Simulation summary

| Compound | Symmetry | Functional | Remark | Heat of formation [eV/atom] | experiment |
|---|---|---|---|---|---|
| VTaSi | P4/nmm, no. 129 | TM | - | -0.27 | - |
| Cd₄ZnS₄Se | R3m, no. 160 | DFT-LDA | - | -0.72 | - |
| Y₂GaSi₂ | Immm, no. 71 | DFT (PBEsol) | - | -0.79 | - |
| CaAg₂SiTe₄ | I-42m, no. 121 | r2SCAN meta-GGA | - | -0.50 | - |
| Cd₂AlNO₂ | Cmc2₁, no. 36 | r2SCAN meta-GGA | - | -1.41 | - |
| ordered AlAs₀.₄P₀.₆ | R3m, no. 160 | HSE06 hybrid DFT | - | -0.69 | - |
| Au₃PtGa₄ | P4/mmm, no. 123 | HSE06 hybrid DFT | - | -0.19 | - |
| Ca₃SeC₃ | Cmmm, no. 65 | r2SCAN meta-GGA | - | -0.78 | - |
| Hg₃STe₂ | Cmc2₁, no. 36 | r2SCAN+D3(BJ) | doubtful: it includes the strain energy of another functional's geometry | -0.19 | - |
| Na₂SnZrS₄ | P2/m, no. 10 | PET-OMAD-S (machine-learned potential) | - | -1.23 | - |
| Ta₆CN₂ | P312, no. 149 | DFT (PBEsol) | - | -0.94 | - |
| Ca₂SiO₄ (dicalcium silicate) | Fddd, no. 70 | DFT-LDA | - | -3.46 | Ca2SiO4 (orthorhombic): formation enthalpy -2318 kJ/mol |
| VMnSe₂ | P-4m2, no. 115 | DFT-LDA | doubtful: it includes the strain energy of another functional's geometry | -0.43 | - |
| OsCuAl | P4/nmm, no. 129 | SCAN | doubtful: it includes the strain energy of another functional's geometry | -0.29 | - |
| BaLaGa₂Ge₂ | P-3m1, no. 164 | SCAN+rVV10 | doubtful: it includes the strain energy of another functional's geometry | -0.74 | - |
| SrCaRh₂Sn₂ | Imma, no. 74 | SevenNet-l3i5 (machine-learned potential) | - | -0.68 | - |